First-principles data

[ωB97M-V/C-PCM//B3LYP-D4] aqueous cleavage of the Si-N bond of Si(NH2)2F-NHSiH3 (a cluster model of silicon nitride) by water (helped by NH4⁺), 3 additional explicit H₂O, etchant at 1 mol L⁻¹, associative reaction path (remark: this method missed its lab check): Gibbs free energy of intermediate 6 (adduct) relative to the separated reactants at 25 °C = -41.4 kJ mol⁻¹, Gibbs energy of the seventh transition state relative to the separated reactants (Si-N breaks, 25 °C) = -16.8 kJ/mol, free energy of the product complex with respect to the isolated reactants at 25 °C = -58.3 kJ mol⁻¹
[r²SCAN on r²SCAN+rVV10 geometries] phosphosilicate glass (P/Si molar ratio 0.125, simulated as Si₃₂P₄O₇₄), one CH4 molecule (remark: not checked against measurements; the glass is a bond-switching model; in some cells the gas only turns or shifts at the saddle, or counted from a lower form of the glass, or one of the path's saddles is unconfirmed, so the barrier may be too low): median activation energy of permeability for 5 model cells (peak of the lowest-barrier path across the glass, gas-phase reference) = 1.55 eV, median diffusion activation energy ED (5 cells, maximum along the most favourable pathway through the glass, measured from the most stable site) = 1.59 eV
[DFT-r2SCAN] near-interfacial V_Si center in a Si₄O₅N₂-on-Si(001) stack, depth 5.0 Å in Si (interface 2), site coordinated by 4 Si (remark: one site in one model; a nearby site is lower; a lower state of another sort isn't counted; the same calculation in HSE06 missed its lab check): effective U for charge state +1 = -0.01 eV
[rev-vdW-DF2] atomic hydrogen adsorbed on rhodium (111) with nitrogen preadsorbed at 4.0 atoms/nm², A = 1.01 nm² (remark: this method missed its lab check on clean surfaces): formation energy w.r.t. H₂ gas = -0.37 eV, change in adsorbate binding energy from the clean surface (positive = weakened, negative = strengthened) = 0.15 eV